{"compound": "Mn3RuPt12", "space_group": "P4/mmm", "method": "r2SCAN meta-GGA", "Fermi-level DOS including spin-orbit effects [per eV per atom]": 0.75, "cohesion energy calculated with SO coupling [eV atom⁻¹]": 5.20}
{"compound": "Ta3Nb8", "space_group": "C2/m", "method": "r2SCAN meta-GGA", "Fermi-level DOS including spin-orbit effects [per eV per atom]": 1.36, "cohesion energy calculated with SO coupling [eV atom⁻¹]": 6.67}
{"compound": "Bi2Cu2ScO4Te2", "space_group": "I4/mmm", "method": "r2SCAN+rVV10", "Fermi-level DOS including spin-orbit effects [per eV per atom]": 0.15}
{"compound": "Ta4VW3", "space_group": "Pmmm", "method": "r2SCAN meta-GGA", "Fermi-level DOS including spin-orbit effects [per eV per atom]": 0.76, "cohesion energy calculated with SO coupling [eV atom⁻¹]": 7.27}
{"compound": "Ca2Rh4Sn3Sb", "space_group": "P-4m2", "method": "r2SCAN meta-GGA", "Fermi-level DOS including spin-orbit effects [per eV per atom]": 0.46}
{"compound": "MgTa2B6", "space_group": "P6/mmm", "method": "r2SCAN meta-GGA", "Fermi-level DOS including spin-orbit effects [per eV per atom]": 0.15, "cohesion energy calculated with SO coupling [eV atom⁻¹]": 6.59}
{"compound": "Sc4Ta2Al3C3", "space_group": "C2/c", "method": "r2SCAN meta-GGA", "Fermi-level DOS including spin-orbit effects [per eV per atom]": 0.46, "cohesion energy calculated with SO coupling [eV atom⁻¹]": 6.02}
{"compound": "SrInIrO6", "space_group": "P-31c", "method": "r2SCAN meta-GGA", "Fermi-level DOS including spin-orbit effects [per eV per atom]": 0.53}
{"compound": "Cu3Ir3S8", "space_group": "R-3m", "method": "r2SCAN meta-GGA", "Fermi-level DOS including spin-orbit effects [per eV per atom]": 0.66, "cohesion energy calculated with SO coupling [eV atom⁻¹]": 4.30}
{"compound": "MgAu2Al2", "space_group": "Pmmn", "method": "r2SCAN meta-GGA", "Fermi-level DOS including spin-orbit effects [per eV per atom]": 0.28}
{"compound": "CuIn6Sb2", "space_group": "P-62m", "method": "r2SCAN+rVV10", "Fermi-level DOS including spin-orbit effects [per eV per atom]": 0.42}
{"compound": "MgHf4SnC2", "space_group": "P-6m2", "method": "r2SCAN meta-GGA", "Fermi-level DOS including spin-orbit effects [per eV per atom]": 0.31}
{"compound": "Ho3Rh9Sn3Si2", "space_group": "P-62m", "method": "r2SCAN meta-GGA", "Fermi-level DOS including spin-orbit effects [per eV per atom]": 0.18}
{"compound": "Hf3Pd4As4", "space_group": "Pm", "method": "r2SCAN meta-GGA", "Fermi-level DOS including spin-orbit effects [per eV per atom]": 0.08}
{"compound": "HfTaNiSi2", "space_group": "C2/m", "method": "r2SCAN meta-GGA", "Fermi-level DOS including spin-orbit effects [per eV per atom]": 0.44, "cohesion energy calculated with SO coupling [eV atom⁻¹]": 6.26}
{"compound": "Eu3Sc2Sb3O14", "space_group": "Cm", "method": "r2SCAN meta-GGA", "Fermi-level DOS including spin-orbit effects [per eV per atom]": 0.66}
{"compound": "Sc11Ru4Sn9", "space_group": "Cmmm", "method": "r2SCAN meta-GGA", "Fermi-level DOS including spin-orbit effects [per eV per atom]": 0.43}
{"compound": "Ta6NbRu3", "space_group": "P2_1/m", "method": "r2SCAN meta-GGA", "Fermi-level DOS including spin-orbit effects [per eV per atom]": 0.47, "cohesion energy calculated with SO coupling [eV atom⁻¹]": 7.30}
{"compound": "BiGaSbO6", "space_group": "P-31c", "method": "r2SCAN meta-GGA", "Fermi-level DOS including spin-orbit effects [per eV per atom]": 0.23}
{"compound": "Sc2Au3Al", "space_group": "P-3m1", "method": "r2SCAN meta-GGA", "Fermi-level DOS including spin-orbit effects [per eV per atom]": 0.48}
{"compound": "SnGe4Se5", "space_group": "C2/m", "method": "r2SCAN meta-GGA", "Fermi-level DOS including spin-orbit effects [per eV per atom]": 0.002}
{"compound": "BaIrSn5", "space_group": "P4/mmm", "method": "r2SCAN meta-GGA", "Fermi-level DOS including spin-orbit effects [per eV per atom]": 0.29}
{"compound": "Ti6PtSb2", "space_group": "P-62m", "method": "r2SCAN meta-GGA", "Fermi-level DOS including spin-orbit effects [per eV per atom]": 0.77}
{"compound": "Fe5Sn", "space_group": "Cmmm", "method": "r2SCAN meta-GGA", "Fermi-level DOS including spin-orbit effects [per eV per atom]": 0.67}